Simulation summary

With r²SCAN, we obtain for a Zn atom (bonded to 4 O; 2.45 Å from the defect) at an O vacancy (charge 0; the missing O was bonded to 2 In and 2 Zn; nearest metals Zn at 1.6 Å, In at 1.7 Å, In at 2.4 Å, Zn at 2.4 Å and Zn at 3.7 Å) in amorphous In-Ga-Zn oxide (In:Ga:Zn = 2:1:3) (remark: not checked against measurements; a learned potential made the glass; with the core hole its sign may differ) a Zn 1s binding energy shift without final-state effects, relative to the Zn average in the defect-free film of 0.22 eV and a defect-induced initial-state shift in the Zn 1s binding energy of the same atom of 0.28 eV. Calculations on O-vacancy defect near the interface of an amorphous SiO₂ film on amorphous InGaZnO₄ (model #2) (3.2 Å into the amorphous InGaZnO4 from interface 1, total charge +1, reaction: H in the O vacancy → the vacancy + H on a nearby anion) with HSE (remark: one path at one site in one model; an end point may not be fully relaxed; not checked against measurements) yield an energy barrier from the initial state to the transition state of 1.30 eV, a backward barrier of 0.45 eV and an energy of reaction (final minus initial state) of 0.85 eV. With r²SCAN, we obtain for β-phase Ga₂O₃ (C2/m) at a doping level of 1.6×10²¹ cm⁻³ (In substituting for 4.17% of the Ga atoms) (periodic supercell, dopant charge state q = 0, site next to 6 O, undoped r2SCAN cell parameters, site point group m, SOC not included) (remark: not checked against measurements) a calculated band gap Eg of the undoped host of 2.964 eV and a calculated gap between occupied and unoccupied bands of the doped supercell at the sampled k-points of 2.993 eV. With r²SCAN, we obtain for the H interstitial (Hᵢ) in orthorhombic MoN (molybdenum mononitride) (space group Pnma, orthorhombic) (another low-energy configuration, H with 1 neighboring N, 1.08 Å from the closest N site of the perfect crystal) (remark: rough, from a coarse k-mesh) a relaxation volume of 4.4 Å^3. Calculations on the gas-phase ligand exchange NiCp2 + AlH3 → NiHCp + AlH2Cp with transition-state theory with Eckart tunneling on ωB97M-V//ωB97X-D3(BJ) (remark: not checked against measurements; in ωB97M-V at 300 °C it's limited by the products' separation, so only an upper bound; overstated, as the saddle lies below the reactants) yield a log₁₀[k∞(100 °C)/(cm³ molec⁻¹ s⁻¹)] of -18.2, a log₁₀[k∞(200 °C)/(cm³ molec⁻¹ s⁻¹)] of -15.7, a log₁₀[k∞(300 °C)/(cm³ molec⁻¹ s⁻¹)] of -14.1 and a log₁₀[k∞(400 °C)/(cm³ molec⁻¹ s⁻¹)] of -13.3. With PBE0-D3(BJ)//ωB97X-D3(BJ), we obtain for the gas-phase dissociation Si(CH2Ph)F3 → SiF3 + CH2Ph (remark: not checked against measurements) a dissociation energy at 0 K of 3.59 eV. With r²SCAN, we obtain for the Σ5 (210)[001] symmetric tilt grain boundary in L12 Al3Sc a r_max of interstitial sites (site centre to nearest nucleus) of 2.34 Å. With HSE, we obtain for the C interstitial (Cᵢ) in w-aluminium nitride (charge +1, spin 1/2, about Cs symmetry, nucleus: N with 4 Al at 1.86 to 1.91 Å, 3.73 Å from the atom with the most spin, mean of 2 alike) a ¹⁴N HFC principal value Aii (lowest in magnitude) of 2.98 MHz, a ¹⁴N HFC principal value Aii (second largest in magnitude) of 3.02 MHz, a ¹⁴N HFC tensor principal value of greatest magnitude of 5.71 MHz and a core-polarization correction to the ¹⁴N Fermi-contact hyperfine coupling of -0.70 MHz. Calculations on atomic Co on a single PtSe₂ sheet (1T polytype, isolated adatom) (unreacted with the surface) with r²SCAN+rVV10 (remark: this method missed its lab check; rests on an intact structure that is metastable against reacting with the surface) yield an atomic binding energy to the surface, referenced to the atom in vacuum (positive if bound) of 2.35 eV. With r²SCAN+rVV10, we obtain for polar orthorhombic Hf₀.₅Zr₀.₅O₂ (space group 29) with cation-site Mg at 3.12% and compensating O vacancies on 1.56% of the O sublattice (epitaxial constraint: polar phase (111), biaxial strain -1%, orientation of lowest energy for this phase, 1 SQS, Zr₁₆Hf₁₅MgO₆₃) an effective coordination number of O of 3.4 and a mean interatomic distance from O to its bonded neighbors of 2.128 Å. With PBEsol (partly with r²SCAN force constants) + T-matrix and Boltzmann transport, we obtain for a W dopant on a Si site (W_Si) in zinc-blende Ge₀.₅Si₀.₅ (BTE-RTA, 300 K, ordered host, q = 0, spin moment 2 μB per defect, n_def = 1 × 10²⁰ cm⁻³) (remark: the same calculation in r2SCAN missed its lab check; leaves out scattering by the defect's spin or reorientation; from a small supercell, whose images affect the defect strongly; the real, disordered material conducts heat much less well) a ν at 50% cumulative κL of 1.2 THz and a phonon MFP at 50% thermal conductivity accumulation of 470 nm. Calculations on single Ta atom on free-standing ML h-BN with an B-rich 5-7 tilt grain boundary (B-B bonds, misorientation 21.8°) (adsorption from the upper side, relaxed) with r²SCAN+rVV10 (remark: this method missed its lab check) yield a z (mid-plane of the sheet = 0) of 1.39 Å. Calculations on the polar Pca2₁ phase of ZrO₂ with 6.25 cat.% Sr and 6.25 cat.% Mo (at zero stress, single quasirandom Zr₂₈Sr₂Mo₂O₆₄ supercell without domain walls, tensor axes: 1 long axis, 3 along P (P = 0 in fluorite)) with r²SCAN+rVV10 yield a clamped-ion elastic constant C33 of 418 GPa. Calculations on the Cr interstitial (Crᵢ) in monoclinic ordered Sc₀.₁₂₅Al₀.₈₇₅N (space group Cm, monoclinic) (ordered phase of the alloy) with r²SCAN with HSE06 band edges (remark: a lower state may be missing; a charge may not be stable; the carriers may be the host's own) yield a maximum stable charge state of 4 e. Calculations on Co on Ti's site in TiSi2 (space group Fddd) (rich limits set by the pure elements or spontaneous vacancies, ignoring other compounds) with optB86b-vdW on r²SCAN geometries (remark: not checked against measurements) yield a solution energy of Co under Ti-rich conditions, relative to bulk Co of 1.76 eV and a solution energy of Co under Si-rich conditions, relative to bulk Co of 0.11 eV. With ωB97M(2)//PBE0-D3(BJ), we obtain for the gas-phase reaction WCl3(OiPr)3 → WCl2(OiPr)3 + Cl (remark: the functionals disagree widely) a bond dissociation enthalpy at 298 K of 305.5 kJ/mol. With ωB97M-V/SMD//B3LYP-D4 with 12 explicit outer waters, we obtain for [TiO(H₂PO₄)(H₂O)₄]+ in aqueous media (octahedral, singlet, ligand bound by 1 phosphoryl O, protonated at phosphoryl O ×2; ligand, in any protonation state: phosphate) a net IAO charge on the outer-sphere waters of 0.57 e. With PBE0-D3(BJ)//ωB97X-D3(BJ), we obtain for the gas-phase dissociative ionization e⁻ + Si(NMe2)(OMe)2 → Si(OMe)2 + NMe2⁺ + 2 e⁻ (remark: not checked against measurements; a ground state's spin is unsure; the ion is taken intact, though it has a lower isomer) a thermochemical threshold at 0 K of 10.66 eV. Calculations on an O atom (bonded to 1 In, 1 Ga and 2 Zn; 3.76 Å from the defect) at interstitial H (charge -1; as a hydroxyl; nearest metals Zn at 2.3 Å, Zn at 2.5 Å, In at 2.8 Å, In at 2.8 Å and Zn at 2.9 Å) in amorphous mixed oxide of indium, gallium and zinc in the atomic proportions 3:1:2 with HSE06 on r²SCAN geometries (remark: such values missed their lab check; a learned potential made the glass; it may ionize in a larger cell; metals trap two of the electrons, and in HSE06 such forms are almost never as stable as charge +1) yield a ¹⁷O quadrupole coupling constant (C_Q) of -3.32 MHz. With PBEsol + transition-state theory with r²SCAN vibrations, we obtain for tetragonal Al₃Ta (tantalum trialuminide) (space group I4/mmm, tetragonal) (TiAl3-type (D0_22), 0.2 at.% Al-rich) (remark: the same calculation in r2SCAN missed its lab check on diffusion in compounds; a lower path may exist) an activation energy for net-transport (non-tracer) diffusion of Ta along the c axis at 300 °C of 5.35 eV, a log10 of the mass-transport (non-tracer) diffusion coefficient of Ta along the c axis in cm²/s at 100 °C of -72.4, a log10 of the mass-transport (non-tracer) diffusion coefficient of Ta along the c axis in cm²/s at 300 °C of -47.1 and a log10 of the mass-transport (non-tracer) diffusion coefficient of Ta along the c axis in cm²/s at 400 °C of -40.1. With binary-encounter-Bethe (BEB) theory on Hartree-Fock orbitals with an ωB97M-V threshold, we obtain for gaseous ZrCl2(OMe)2 (name: dichlorodimethoxozirconium) (remark: not checked against measurements; Hartree-Fock's electronic state may differ from DFT's) an electron-impact TICS at 100 eV of 17.9 Å², an electron-impact TICS at 200 eV of 14.5 Å², an electron-impact TICS at 500 eV of 8.61 Å² and an electron-impact TICS at 1000 eV of 5.25 Å². Calculations on Nb in place of Ta at the 180° domain wall on (11-20) in R3c LiTaO3 (the Y wall, charge 0, defect at (0.5, 0.5, 0.5) of the non-polar parent's rhombohedral cell, one defect per 81 Å² of wall) with HSE06 on r²SCAN+rVV10 geometries (remark: not checked against measurements) yield a binding energy of the defect to the domain wall, positive for attraction of -0.008 eV and an absolute energy difference between the two domains of 0.002 eV. With HSE06-D3(BJ)//r²SCAN+rVV10, we obtain for bis(ethylcyclopentadienyl)ruthenium adsorbed on a full inhibitor layer of acetic acid (bound by AcOH + OH* → C2H3O2* + H2O; 3.4 per nm²) on amorphous WO3 with 4.1 OH per nm² (a model of tungsten's native oxide) (1.46 nm² cell) (remark: not checked against measurements; its electronic state is in doubt; may be too low, as electrons probably enter the slab's coarsely sampled conduction band; one patch of a glass that a learned potential made) an energy change on adsorption of the intact molecule (negative if bound) of -0.93 eV. Calculations on the reaction Ga(SiH₃)(g) + e⁻ → Ga⁺(g) + SiH₃(g) + 2e⁻ with ωB97M-V//ωB97X-D3(BJ) (remark: not checked against measurements) yield a thermochemical threshold at 0 K of 8.18 eV.